Relaxed structures from a DFT study of these cases:
- trimethylindium adsorbed on a full inhibitor layer of aniline (bound by aniline + OH* → C6H6N* + H2O; 4.5 per nm²) on amorphous Al2O3 with 7.2 OH per nm²
- the reaction O-H* + InMe3 → O-InMe2* + CH4 (InMe3 = trimethylindium) at a full inhibitor layer of aniline (bound by aniline + OH* → C6H6N* + H2O; 4.5 per nm²) on amorphous Al2O3 with 7.2 OH per nm²
- the reaction [C6H6N]* + InMe3 → Me* + [C6H6N]InMe2 (InMe3 = trimethylindium) at a full inhibitor layer of aniline (bound by aniline + OH* → C6H6N* + H2O; 4.5 per nm²) on amorphous Al2O3 with 7.2 OH per nm²
- trimethylindium adsorbed on a full inhibitor layer of aniline (bound by aniline + OH* → C6H6N* + H2O; 4.5 per nm²), less one molecule per cell, on amorphous Al2O3 with 7.2 OH per nm²
- the reaction O-H* + InMe3 → O-InMe2* + CH4 (InMe3 = trimethylindium) at a full inhibitor layer of aniline (bound by aniline + OH* → C6H6N* + H2O; 4.5 per nm²), less one molecule per cell, on amorphous Al2O3 with 7.2 OH per nm²
- the reaction [C6H5N]H* + InMe3 → [C6H5N]InMe2* + CH4 (InMe3 = trimethylindium) at a full inhibitor layer of aniline (bound by aniline + OH* → C6H6N* + H2O; 4.5 per nm²), less one molecule per cell, on amorphous Al2O3 with 7.2 OH per nm²

They can include metastable forms and reference structures, such as a clean host or a free molecule. Learned potentials proposed many of the starting structures, and made any amorphous part.

A slab (Al36C26H39InN4O57), relaxed in r2SCAN+rVV10 with the first 52 atoms held:
163
Lattice="10.3634 0 0 -0.0736 10.699 0 0 0 30" pbc="T T F"
H 0.559 4.656 6
H 9.607 0.713 6.199
H 5.632 10.403 6.731
O 0.467 5.129 6.829
O 9.748 10.666 6.761
H 9.216 6.821 7.071
O 5.081 10.394 7.52
H 5.85 3.325 7.611
H 1.074 0.032 7.696
O 8.667 6.339 7.703
O 9.895 2.857 7.856
O 7.309 9.059 7.923
O 7.394 1.112 8.008
O 5.21 2.731 8.013
O 2.407 3.369 8.13
Al 9.449 4.684 8.081
Al 1.776 5.05 8.104
O 2.843 6.349 8.106
Al 8.641 10.293 8.097
O 1.708 0.529 8.281
Al 1.059 2.227 8.485
Al 5.694 1.061 8.626
O 7.882 4.029 8.639
O 9.609 8.793 8.656
Al 8.473 2.212 8.85
Al 5.698 9.097 8.78
Al 8.071 7.672 8.858
O 3.776 9.044 9.201
Al 3.864 3.176 9.336
O 0.419 4.942 9.326
O 9.387 0.712 9.424
Al 3.141 7.388 9.432
O 4.031 1.361 9.509
O 6.329 7.542 9.528
Al 2.936 10.63 9.5
O 5.972 10.427 9.972
Al 6.879 4.149 10.114
O 0.801 2.328 10.245
O 5.134 4.168 10.174
Al 10.305 8.272 10.16
O 1.593 7.613 10.329
O 9.011 7.104 10.36
O 7.605 2.534 10.503
O 2.728 4.054 10.619
Al 0.226 0.58 10.739
O 4.096 6.629 10.674
Al 0.954 4.024 10.781
O 1.936 10.629 10.955
O 7.274 5.504 11.122
Al 5.875 6.843 11.183
O 9.971 9.604 11.252
Al 4.009 4.947 11.604
Al 5.867 10.107 11.639
Al 8.897 5.927 11.706
O 10.068 4.538 11.952
Al 8 1.803 12.09
Al 1.988 7.282 12.087
O 9.723 1.315 12.204
O 6.361 8.453 12.212
O 4.371 10.555 12.495
O 6.859 0.541 12.59
O 2.496 5.663 12.573
O 5.241 5.957 12.617
O 0.282 7.425 12.669
Al 2.535 10.395 12.69
O 4.492 3.58 12.773
Al 10.096 9.121 12.898
O 2.733 8.544 13.078
O 7.614 3.099 13.189
O 2.296 1.428 13.321
O 8.609 5.901 13.491
O 0.866 10.236 13.547
Al 0.341 1.217 13.729
Al 3.515 2.539 13.78
Al 6.008 3.387 13.755
Al 9.699 4.341 13.824
Al 7.088 8.525 13.902
O 8.828 8.593 13.948
Al 5.386 0.231 14.019
Al 2.267 5.42 14.308
Al 5.156 6.164 14.319
O 0.213 2.873 14.408
O 5.086 1.921 14.482
O 0.563 5.501 14.52
Al 9.927 7.037 14.49
H 1.639 3.358 14.809
O 2.598 3.726 14.762
O 6.495 7.164 14.809
O 6.631 9.998 14.828
O 9.335 0.864 14.934
O 6.045 4.73 14.915
O 3.517 6.583 14.881
O 3.949 9.956 14.905
Al 2.876 8.345 14.96
Al 7.666 5.679 15.119
O 1.03 8.01 15.201
O 8.643 4.144 15.365
Al 9.184 2.492 15.769
Al 7.998 10.675 15.788
H 6.654 1.983 15.913
O 8.924 6.664 15.925
H 4.04 9.945 15.881
H 1.771 1.681 16.183
H 0.961 7.975 16.166
N 7.413 1.639 16.498
H 9.833 9.561 16.778
N 3.016 8.659 16.863
H 1.918 6.221 17.027
N 8.84 9.612 16.972
H 4.931 6.776 17.085
H 2.427 9.44 17.149
H 1.831 4.455 17.212
H 3.755 0.743 17.291
C 1.79 1.59 17.264
H 5.216 2.944 17.264
N 9.977 2.678 17.43
In 9.717 5.378 17.498
C 1.475 5.41 17.599
H 7.101 4.764 17.709
C 6.968 1.837 17.843
C 2.9 1.039 17.887
C 0.707 2.067 18.02
C 4.366 6.959 17.992
C 3.388 7.963 18.008
H 6.404 9.382 18.014
C 5.795 2.551 18.096
H 9.248 2.766 18.135
C 8.517 8.97 18.142
C 7.822 5.146 18.437
H 1.821 5.511 18.627
H 0.175 8.37 18.588
C 7.199 8.956 18.621
H 8.593 0.759 18.75
H 7.506 6.133 18.767
C 7.702 1.346 18.927
C 9.509 8.37 18.937
H 5.381 5.43 19.074
C 4.622 6.198 19.122
C 2.766 8.233 19.242
C 2.951 0.889 19.267
H 7.815 4.464 19.288
H 2.051 9.045 19.302
C 0.779 1.926 19.417
C 5.375 2.782 19.398
H 4.457 3.331 19.566
H 3.819 0.447 19.737
C 6.907 8.452 19.878
C 1.875 1.335 20.025
H 10.316 2.289 20.02
C 7.277 1.585 20.227
C 9.207 7.853 20.19
H 5.881 8.475 20.227
C 3.953 6.431 20.317
C 3.042 7.481 20.373
C 6.118 2.31 20.473
C 7.905 7.903 20.679
H 10.001 7.415 20.786
H 7.856 1.181 21.05
H 1.891 1.232 21.104
H 4.166 5.83 21.194
H 2.532 7.716 21.301
H 5.787 2.491 21.488
H 7.667 7.505 21.657

A slab (Al36C27H43InN4O57), relaxed in r2SCAN+rVV10 with the first 52 atoms held:
168
Lattice="10.3634 0 0 -0.0736 10.699 0 0 0 30" pbc="T T F"
H 0.559 4.656 6
H 9.607 0.713 6.199
H 5.632 10.403 6.731
O 0.467 5.129 6.829
O 9.748 10.666 6.761
H 9.216 6.821 7.071
O 5.081 10.394 7.52
H 5.85 3.325 7.611
H 1.074 0.032 7.696
O 8.667 6.339 7.703
O 9.895 2.857 7.856
O 7.309 9.059 7.923
O 7.394 1.112 8.008
O 5.21 2.731 8.013
O 2.407 3.369 8.13
Al 9.449 4.684 8.081
Al 1.776 5.05 8.104
O 2.843 6.349 8.106
Al 8.641 10.293 8.097
O 1.708 0.529 8.281
Al 1.059 2.227 8.485
Al 5.694 1.061 8.626
O 7.882 4.029 8.639
O 9.609 8.793 8.656
Al 8.473 2.212 8.85
Al 5.698 9.097 8.78
Al 8.071 7.672 8.858
O 3.776 9.044 9.201
Al 3.864 3.176 9.336
O 0.419 4.942 9.326
O 9.387 0.712 9.424
Al 3.141 7.388 9.432
O 4.031 1.361 9.509
O 6.329 7.542 9.528
Al 2.936 10.63 9.5
O 5.972 10.427 9.972
Al 6.879 4.149 10.114
O 0.801 2.328 10.245
O 5.134 4.168 10.174
Al 10.305 8.272 10.16
O 1.593 7.613 10.329
O 9.011 7.104 10.36
O 7.605 2.534 10.503
O 2.728 4.054 10.619
Al 0.226 0.58 10.739
O 4.096 6.629 10.674
Al 0.954 4.024 10.781
O 1.936 10.629 10.955
O 7.274 5.504 11.122
Al 5.875 6.843 11.183
O 9.971 9.604 11.252
Al 4.009 4.947 11.604
Al 5.87 10.112 11.638
Al 8.894 5.919 11.708
O 10.06 4.534 11.951
Al 8.006 1.807 12.091
Al 2.001 7.284 12.076
O 9.725 1.304 12.22
O 6.36 8.454 12.214
O 4.377 10.558 12.493
O 6.864 0.546 12.588
O 2.493 5.664 12.564
O 5.245 5.962 12.62
O 0.287 7.434 12.652
Al 2.54 10.402 12.689
O 4.497 3.581 12.777
Al 10.098 9.138 12.895
O 2.738 8.547 13.066
O 7.619 3.116 13.174
O 2.31 1.424 13.324
O 8.617 5.902 13.512
O 0.873 10.236 13.556
Al 0.344 1.213 13.757
Al 3.519 2.543 13.789
Al 6.015 3.378 13.754
Al 9.689 4.312 13.835
Al 7.086 8.525 13.898
O 8.83 8.59 13.933
Al 5.392 0.233 14.016
Al 2.262 5.414 14.297
Al 5.165 6.161 14.323
O 0.241 2.874 14.404
Al 9.966 7.023 14.403
O 5.095 1.921 14.487
O 0.555 5.496 14.499
H 1.628 3.357 14.792
O 2.597 3.731 14.759
O 6.512 7.158 14.829
O 6.647 10.009 14.824
O 6.048 4.722 14.918
O 3.519 6.572 14.866
Al 2.881 8.335 14.942
O 3.97 9.932 14.897
O 9.361 0.873 14.997
Al 7.67 5.628 15.152
O 1.031 7.99 15.173
O 8.658 4.137 15.375
Al 8 10.691 15.808
Al 9.272 2.522 15.883
O 8.914 6.77 15.899
H 4.065 9.932 15.872
H 6.676 2.008 16.013
H 1.886 1.775 16.087
H 0.981 7.908 16.137
H 8.646 7.635 16.285
N 7.435 1.632 16.581
N 3.019 8.606 16.834
H 3.951 0.844 17.003
H 1.927 5.958 17.003
N 8.666 9.426 16.961
H 9.678 9.504 17.023
C 1.917 1.484 17.129
H 0.868 4.53 17.063
H 4.806 6.608 17.102
H 2.484 9.424 17.124
H 5.221 2.858 17.445
N 10.103 2.522 17.492
H 7.054 4.748 17.514
C 3.084 0.946 17.649
C 1.157 5.445 17.573
H 6.081 9.274 17.624
H 0.289 6.1 17.667
C 7.026 1.801 17.934
C 0.808 1.797 17.952
H 8.13 6.109 18.007
C 4.177 6.777 17.968
C 3.245 7.824 17.957
C 5.845 2.471 18.246
C 8.145 9.01 18.196
C 7.671 5.172 18.311
C 6.765 8.991 18.423
H 1.579 5.224 18.553
H 8.718 0.766 18.768
In 9.243 3.832 18.93
C 3.189 0.594 18.99
C 7.822 1.326 18.987
H 5.036 5.158 19.043
C 4.319 5.964 19.08
C 2.528 8.056 19.147
H 10.07 8.596 19.063
H 7.032 5.384 19.166
C 8.997 8.6 19.229
H 1.831 8.886 19.176
C 0.919 1.362 19.299
H 4.105 0.176 19.384
C 5.456 2.65 19.568
C 6.26 8.62 19.66
C 2.077 0.788 19.8
H 4.515 3.142 19.778
H 5.189 8.618 19.818
H 0.085 1.522 19.972
C 3.584 6.185 20.239
C 7.432 1.521 20.31
C 2.697 7.258 20.266
C 8.484 8.215 20.459
C 6.251 2.19 20.609
H 0.976 3.902 20.69
C 7.112 8.233 20.688
H 2.111 0.492 20.844
C 10.277 4.113 20.807
H 8.054 1.12 21.103
H 10.145 5.148 21.125
H 3.71 5.546 21.105
H 2.121 7.468 21.161
H 9.165 7.904 21.244
H 5.945 2.332 21.638
H 9.87 3.455 21.576
H 6.709 7.937 21.648

A slab (Al36C26H39InN4O57), relaxed in r2SCAN+rVV10 with the first 52 atoms held:
163
Lattice="10.3634 0 0 -0.0736 10.699 0 0 0 30" pbc="T T F"
H 0.559 4.656 6
H 9.607 0.713 6.199
H 5.632 10.403 6.731
O 0.467 5.129 6.829
O 9.748 10.666 6.761
H 9.216 6.821 7.071
O 5.081 10.394 7.52
H 5.85 3.325 7.611
H 1.074 0.032 7.696
O 8.667 6.339 7.703
O 9.895 2.857 7.856
O 7.309 9.059 7.923
O 7.394 1.112 8.008
O 5.21 2.731 8.013
O 2.407 3.369 8.13
Al 9.449 4.684 8.081
Al 1.776 5.05 8.104
O 2.843 6.349 8.106
Al 8.641 10.293 8.097
O 1.708 0.529 8.281
Al 1.059 2.227 8.485
Al 5.694 1.061 8.626
O 7.882 4.029 8.639
O 9.609 8.793 8.656
Al 8.473 2.212 8.85
Al 5.698 9.097 8.78
Al 8.071 7.672 8.858
O 3.776 9.044 9.201
Al 3.864 3.176 9.336
O 0.419 4.942 9.326
O 9.387 0.712 9.424
Al 3.141 7.388 9.432
O 4.031 1.361 9.509
O 6.329 7.542 9.528
Al 2.936 10.63 9.5
O 5.972 10.427 9.972
Al 6.879 4.149 10.114
O 0.801 2.328 10.245
O 5.134 4.168 10.174
Al 10.305 8.272 10.16
O 1.593 7.613 10.329
O 9.011 7.104 10.36
O 7.605 2.534 10.503
O 2.728 4.054 10.619
Al 0.226 0.58 10.739
O 4.096 6.629 10.674
Al 0.954 4.024 10.781
O 1.936 10.629 10.955
O 7.274 5.504 11.122
Al 5.875 6.843 11.183
O 9.971 9.604 11.252
Al 4.009 4.947 11.604
Al 5.864 10.112 11.64
Al 8.893 5.92 11.713
O 10.063 4.535 11.956
Al 8.006 1.806 12.09
Al 2.002 7.282 12.077
O 9.726 1.302 12.232
O 6.359 8.454 12.214
O 4.373 10.557 12.51
O 6.861 0.546 12.584
O 2.481 5.654 12.553
O 5.252 5.953 12.607
O 0.291 7.433 12.655
Al 2.532 10.404 12.683
O 4.488 3.578 12.774
Al 10.103 9.135 12.896
O 2.736 8.558 13.062
O 7.611 3.11 13.168
O 2.311 1.419 13.34
O 8.627 5.913 13.519
O 0.871 10.238 13.554
Al 6.011 3.381 13.744
Al 0.348 1.215 13.775
Al 3.519 2.541 13.796
Al 9.698 4.324 13.842
Al 7.098 8.525 13.894
O 8.84 8.596 13.943
Al 5.403 0.232 14.021
Al 2.27 5.405 14.293
Al 5.177 6.167 14.306
O 0.242 2.881 14.416
Al 9.975 7.026 14.416
O 5.095 1.919 14.486
O 0.567 5.498 14.524
H 1.634 3.357 14.815
O 2.604 3.724 14.776
O 3.529 6.573 14.798
O 6.521 7.16 14.823
O 6.669 10.014 14.815
O 6.043 4.724 14.901
Al 2.889 8.323 14.931
O 4.022 9.889 14.941
O 9.406 0.88 15.061
Al 7.667 5.636 15.171
O 1.034 7.995 15.179
O 8.648 4.144 15.355
Al 8.01 10.697 15.813
Al 9.279 2.56 15.903
O 8.931 6.764 15.918
H 4.242 9.828 15.887
H 6.682 2.025 15.957
H 0.942 7.896 16.141
H 1.819 1.827 16.253
H 8.674 7.617 16.33
N 7.418 1.644 16.549
N 3.117 8.406 16.825
N 8.575 9.441 17.033
H 4.2 5.965 17.086
H 5.959 8.92 17.101
H 3.679 0.56 17.193
H 6.869 4.661 17.196
H 2.715 9.269 17.192
C 1.764 1.492 17.282
H 9.554 9.558 17.281
H 5.102 2.732 17.351
N 10.037 2.708 17.552
C 3.274 6.101 17.629
C 2.653 7.365 17.628
C 2.812 0.761 17.814
C 6.935 1.742 17.883
H 7.652 6.146 17.887
C 6.467 8.761 18.047
C 0.664 1.913 18.072
C 7.302 5.134 18.082
C 7.848 8.976 18.141
C 5.7 2.331 18.166
H 3.212 4.073 18.296
C 2.738 5.047 18.347
C 1.524 7.529 18.451
H 1.073 8.516 18.511
H 8.649 0.778 18.749
H 6.505 5.198 18.825
In 8.916 3.92 18.883
C 7.7 1.253 18.95
H 4.678 8.155 19.034
C 2.811 0.343 19.142
C 1.61 5.221 19.144
C 5.744 8.313 19.142
C 1.018 6.477 19.206
C 0.689 1.471 19.419
C 8.476 8.707 19.364
C 5.24 2.414 19.473
H 9.539 8.9 19.467
H 3.569 10.478 19.546
H 4.278 2.868 19.673
H 1.237 4.393 19.733
H 0.155 6.646 19.842
C 1.727 0.706 19.933
H 10.235 1.745 20.075
C 7.217 1.315 20.254
C 6.375 8.046 20.352
C 5.991 1.904 20.525
C 7.748 8.243 20.451
H 1.689 0.396 20.972
C 9.283 4.118 21.012
H 7.816 0.896 21.055
H 5.807 7.686 21.2
H 10.234 3.709 21.347
H 9.231 5.174 21.283
H 8.259 8.046 21.387
H 5.617 1.959 21.54
H 8.472 3.599 21.527
